We ran detailed balance with unit sticking on optB88-vdW//rev-vdW-DF2 on NH3/NiSi(010) (Ni/Si-terminated, axis convention b < a < c) (remark: the same calculation in rev-vdW-DF2 missed its lab check on binding energies) and found that its log10 k_des(200 °C) in s⁻¹ is 5.5, its log10 k_des(300 °C) in s⁻¹ is 7.3 and its log10 k_des(400 °C) in s⁻¹ is 8.5.
When adsorbed RhCl(CO)2 on Rh(111) is calculated with detailed balance with unit sticking on RPBE//rev-vdW-DF2 (remark: the same calculation in rev-vdW-DF2 missed its lab check on binding energies), the log10 k_des(200 °C) in s⁻¹ is -1.7, the log10 k_des(300 °C) in s⁻¹ is 1.7 and the log10 k_des(400 °C) in s⁻¹ is 4.1.
We ran detailed balance with unit sticking on rev-vdW-DF2 on SiH3Cl adsorbed on Si-terminated Mo5Si3(110) (remark: this method missed its lab check on binding energies) and found that its log10 k_des(200 °C) in s⁻¹ is 2.8, its log10 k_des(300 °C) in s⁻¹ is 5.2 and its log10 k_des(400 °C) in s⁻¹ is 6.8.
When cyclo[CH(CH3)CH2CH2CH2CH2] adsorbed on Al/Sc-terminated Al3Sc(111) is calculated with detailed balance with unit sticking on optB88-vdW//rev-vdW-DF2 (remark: the same calculation in rev-vdW-DF2 missed its lab check on binding energies), the log10 k_des(200 °C) in s⁻¹ is 9.8, the log10 k_des(300 °C) in s⁻¹ is 10.9 and the log10 k_des(400 °C) in s⁻¹ is 11.6.
When TaCp(CO)4 adsorbed on Al-terminated Al3Ta(110) is calculated with detailed balance with unit sticking on r2SCAN+rVV10//rev-vdW-DF2 (remark: the same calculation in rev-vdW-DF2 missed its lab check on binding energies), the log10 k_des(200 °C) in s⁻¹ is 8.9, the log10 k_des(300 °C) in s⁻¹ is 10.6 and the log10 k_des(400 °C) in s⁻¹ is 11.7.
When (CH3)2NNH2 on the mixed hafnium/nitrogen-terminated HfN (100) surface is calculated with detailed balance with unit sticking on r2SCAN+rVV10//rev-vdW-DF2 (remark: the same calculation in rev-vdW-DF2 missed its lab check on binding energies; the program warned about an electronic state), the log10 k_des(200 °C) in s⁻¹ is 1.4, the log10 k_des(300 °C) in s⁻¹ is 4.2 and the log10 k_des(400 °C) in s⁻¹ is 6.2.
When NiCp(NO) adsorbed on Ni-terminated δ-Ni2Si(100) (axes b < a < c) is calculated with detailed balance with unit sticking on optB88-vdW//rev-vdW-DF2 (remark: the same calculation in rev-vdW-DF2 missed its lab check on binding energies), the log10 k_des(200 °C) in s⁻¹ is -12.7, the log10 k_des(300 °C) in s⁻¹ is -7.4 and the log10 k_des(400 °C) in s⁻¹ is -3.8.
When H2 on the Ru/Si-terminated CsCl-type RuSi(110) surface is calculated with detailed balance with unit sticking on rev-vdW-DF2 (remark: this method missed its lab check on binding energies), the log10 k_des(200 °C) in s⁻¹ is 11.6, the log10 k_des(300 °C) in s⁻¹ is 12.1 and the log10 k_des(400 °C) in s⁻¹ is 12.4.
When adsorbed BH3 on Ru(0001) is calculated with detailed balance with unit sticking on r2SCAN+rVV10//rev-vdW-DF2 (remark: the same calculation in rev-vdW-DF2 missed its lab check on binding energies), the log10 k_des(200 °C) in s⁻¹ is -18.6, the log10 k_des(300 °C) in s⁻¹ is -12.4 and the log10 k_des(400 °C) in s⁻¹ is -8.1.
We ran detailed balance with unit sticking on rev-vdW-DF2 on SiH2F2 on Si-terminated RhSi(011) (MnP prototype, axes b < a < c) (remark: this method missed its lab check on binding energies; some starts fell apart, so it may be short-lived) and found that its log10 k_des(200 °C) in s⁻¹ is 10.7, its log10 k_des(300 °C) in s⁻¹ is 11.6 and its log10 k_des(400 °C) in s⁻¹ is 12.2.
When HMe-amd adsorbed on Cu(111) (HMe-amd: N,N'-dimethylacetamidine) is calculated with detailed balance with unit sticking on r2SCAN+rVV10//rev-vdW-DF2 (remark: the same calculation in rev-vdW-DF2 missed its lab check on binding energies), the log10 k_des(200 °C) in s⁻¹ is 4.8, the log10 k_des(300 °C) in s⁻¹ is 7.0 and the log10 k_des(400 °C) in s⁻¹ is 8.4.
When Si3H8 adsorbate on NbSi2(10-12), Si-terminated is calculated with detailed balance with unit sticking on optB88-vdW//rev-vdW-DF2 (remark: the same calculation in rev-vdW-DF2 missed its lab check on binding energies; some starts fell apart, so it may be short-lived), the log10 k_des(200 °C) in s⁻¹ is 6.9, the log10 k_des(300 °C) in s⁻¹ is 9.1 and the log10 k_des(400 °C) in s⁻¹ is 10.5.
When Al(CH3)Cl2 adsorbed on Al-terminated θ-CuAl2(001) is calculated with detailed balance with unit sticking on rev-vdW-DF2 (remark: this method missed its lab check on binding energies), the log10 k_des(200 °C) in s⁻¹ is 0.3, the log10 k_des(300 °C) in s⁻¹ is 3.2 and the log10 k_des(400 °C) in s⁻¹ is 5.2.
When SiBr3Cl adsorbed on Si-terminated TaSi2(10-12) is calculated with detailed balance with unit sticking on optB88-vdW//rev-vdW-DF2 (remark: the same calculation in rev-vdW-DF2 missed its lab check on binding energies), the log10 k_des(200 °C) in s⁻¹ is 10.9, the log10 k_des(300 °C) in s⁻¹ is 11.9 and the log10 k_des(400 °C) in s⁻¹ is 12.5.
When AlFI2 on the mixed aluminum/iridium-terminated IrAl (110) surface is calculated with detailed balance with unit sticking on r2SCAN+rVV10//rev-vdW-DF2 (remark: the same calculation in rev-vdW-DF2 missed its lab check on binding energies; some starts fell apart, so it may be short-lived), the log10 k_des(200 °C) in s⁻¹ is -19.4, the log10 k_des(300 °C) in s⁻¹ is -13.1 and the log10 k_des(400 °C) in s⁻¹ is -8.6.
When SiH2I2(ads) on IrSi(011) (b < a < c setting) with outermost Si layer is calculated with detailed balance with unit sticking on rev-vdW-DF2 (remark: this method missed its lab check on binding energies; some starts fell apart, so it may be short-lived), the log10 k_des(200 °C) in s⁻¹ is 9.2, the log10 k_des(300 °C) in s⁻¹ is 10.4 and the log10 k_des(400 °C) in s⁻¹ is 11.3.
When MoO2Br adsorbate on Mo3Si(110), Si-terminated is calculated with detailed balance with unit sticking on rev-vdW-DF2 (remark: this method missed its lab check on binding energies), the log10 k_des(200 °C) in s⁻¹ is -27.2, the log10 k_des(300 °C) in s⁻¹ is -19.1 and the log10 k_des(400 °C) in s⁻¹ is -13.5.
When adsorbed Zn(C2H5)F on W(110) is calculated with detailed balance with unit sticking on rev-vdW-DF2 (remark: this method missed its lab check on binding energies; an adsorbate has partly split), the log10 k_des(200 °C) in s⁻¹ is -5.5, the log10 k_des(300 °C) in s⁻¹ is -1.8 and the log10 k_des(400 °C) in s⁻¹ is 0.7.
We ran detailed balance with unit sticking on RPBE//rev-vdW-DF2 on adsorbed Al(CH3)2Cl on Mo(111) (remark: the same calculation in rev-vdW-DF2 missed its lab check on binding energies) and found that its log10 k_des(200 °C) in s⁻¹ is -3.4, its log10 k_des(300 °C) in s⁻¹ is 0.4 and its log10 k_des(400 °C) in s⁻¹ is 3.1.
We ran detailed balance with unit sticking on r2SCAN+rVV10//rev-vdW-DF2 on SiCl3OCH(CH3)2 adsorbed on C54-TiSi2(111) with Si termination (remark: the same calculation in rev-vdW-DF2 missed its lab check on binding energies) and found that its log10 k_des(200 °C) in s⁻¹ is 11.8, its log10 k_des(300 °C) in s⁻¹ is 12.7 and its log10 k_des(400 °C) in s⁻¹ is 13.3.
When CH3CH(CH3)NCHCHNC(CH2)CH3 on the mixed aluminum/nickel-terminated NiAl (110) surface is calculated with detailed balance with unit sticking on r2SCAN+rVV10//rev-vdW-DF2 (remark: the same calculation in rev-vdW-DF2 missed its lab check on binding energies), the log10 k_des(200 °C) in s⁻¹ is -11.2, the log10 k_des(300 °C) in s⁻¹ is -5.6 and the log10 k_des(400 °C) in s⁻¹ is -1.7.
When adsorbed SiH3N(C(CH3)(NCH(CH3)2))(CH(CH3)2) on CoSi2(110) (Co/Si termination) is calculated with detailed balance with unit sticking on rev-vdW-DF2 (remark: this method missed its lab check on binding energies; some starts fell apart, so it may be short-lived), the log10 k_des(200 °C) in s⁻¹ is 11.1, the log10 k_des(300 °C) in s⁻¹ is 12.3 and the log10 k_des(400 °C) in s⁻¹ is 13.1.
We ran detailed balance with unit sticking on RPBE//rev-vdW-DF2 on TiCpCl3 adsorbed on N/Ti-terminated TiN(100) (remark: the same calculation in rev-vdW-DF2 missed its lab check on binding energies) and found that its log10 k_des(200 °C) in s⁻¹ is 9.3, its log10 k_des(300 °C) in s⁻¹ is 10.6 and its log10 k_des(400 °C) in s⁻¹ is 11.5.
When MoF5(ads) on Si-terminated MoSi2(112), tetragonal phase is calculated with detailed balance with unit sticking on optB88-vdW//rev-vdW-DF2 (remark: the same calculation in rev-vdW-DF2 missed its lab check on binding energies), the log10 k_des(200 °C) in s⁻¹ is -11.5, the log10 k_des(300 °C) in s⁻¹ is -6.4 and the log10 k_des(400 °C) in s⁻¹ is -2.8.
When SiI3N(C(CH3)(NCH(CH3)2))(CH(CH3)2) adsorbed on Co/Si-terminated CoSi(100) is calculated with detailed balance with unit sticking on rev-vdW-DF2 (remark: this method missed its lab check on binding energies; an adsorbate has partly split; a lower, chelated state may have been missed), the log10 k_des(200 °C) in s⁻¹ is -7.5, the log10 k_des(300 °C) in s⁻¹ is -2.9 and the log10 k_des(400 °C) in s⁻¹ is 0.3.
When adsorbed CH2CHCHCH2 on Ir(211) is calculated with detailed balance with unit sticking on optB88-vdW//rev-vdW-DF2 (remark: the same calculation in rev-vdW-DF2 missed its lab check on binding energies), the log10 k_des(200 °C) in s⁻¹ is -16.0, the log10 k_des(300 °C) in s⁻¹ is -10.1 and the log10 k_des(400 °C) in s⁻¹ is -5.9.
We ran detailed balance with unit sticking on optB88-vdW//rev-vdW-DF2 on SiH3I(ads) on PtSi(011) (b < a < c setting) with outermost Si layer (remark: the same calculation in rev-vdW-DF2 missed its lab check on binding energies) and found that its log10 k_des(200 °C) in s⁻¹ is 10.4, its log10 k_des(300 °C) in s⁻¹ is 11.2 and its log10 k_des(400 °C) in s⁻¹ is 11.7.
We ran detailed balance with unit sticking on optB88-vdW//rev-vdW-DF2 on Al(CH3CH(CH2)CH3)2(acac) adsorbed on Al-terminated RuAl(100) (acac: acetylacetonate) (remark: the same calculation in rev-vdW-DF2 missed its lab check on binding energies) and found that its log10 k_des(200 °C) in s⁻¹ is -12.2, its log10 k_des(300 °C) in s⁻¹ is -6.4 and its log10 k_des(400 °C) in s⁻¹ is -2.3.
When Al(CH3CH(CH2)CH3)2Cp adsorbed on Al/Co-terminated CoAl(110) is calculated with detailed balance with unit sticking on rev-vdW-DF2 (remark: this method missed its lab check on binding energies), the log10 k_des(200 °C) in s⁻¹ is -11.5, the log10 k_des(300 °C) in s⁻¹ is -5.8 and the log10 k_des(400 °C) in s⁻¹ is -1.9.
When CH3NCH2 adsorbed on the Si-terminated TiSi(210) surface (b < c < a) is calculated with detailed balance with unit sticking on r2SCAN+rVV10//rev-vdW-DF2 (remark: the same calculation in rev-vdW-DF2 missed its lab check on binding energies), the log10 k_des(200 °C) in s⁻¹ is -0.3, the log10 k_des(300 °C) in s⁻¹ is 2.9 and the log10 k_des(400 °C) in s⁻¹ is 5.1.
We ran detailed balance with unit sticking on optB88-vdW//rev-vdW-DF2 on Mo(N(CH3)2)4 adsorbed on Mo/N-terminated β-Mo2N(001) (remark: the same calculation in rev-vdW-DF2 missed its lab check on binding energies) and found that its log10 k_des(200 °C) in s⁻¹ is -20.5, its log10 k_des(300 °C) in s⁻¹ is -13.0 and its log10 k_des(400 °C) in s⁻¹ is -7.7.
When AlI3 adsorbate on Al3Ti(110), Al-terminated is calculated with detailed balance with unit sticking on RPBE//rev-vdW-DF2 (remark: the same calculation in rev-vdW-DF2 missed its lab check on binding energies; some starts fell apart, so it may be short-lived), the log10 k_des(200 °C) in s⁻¹ is 3.3, the log10 k_des(300 °C) in s⁻¹ is 5.7 and the log10 k_des(400 °C) in s⁻¹ is 7.3.